Cu solute at the Σ9(221)[1-10] STGB in bcc Mo (one solute atom per 0.89 nm²) was studied in r²SCAN (remark: this method missed its lab check), where its lowest segregation energy, referenced to a substitutional site in bulk Mo (negative values favour segregation) equals -1.52 eV.